Computed values

P on the W site at the coincidence interface between tetragonal WSi2(110) and Ta-terminated TaN(0001) in the WC structure, interfacial solute density of one atom per 0.71 nm², 4:9 surface cells in coincidence at 0.2°, TaN side strained by 3.1% and 2.3% by DFT (r2SCAN) (remark: not checked against measurements; an idealized interface, with no sites tried inside the TaN; the host has moments that may be an artifact; the conductor would break within itself first) -> surface segregation energy of a substitutional solute from bulk WSi2 onto the WSi2 fracture surface (< 0 when bound) -4.65 eV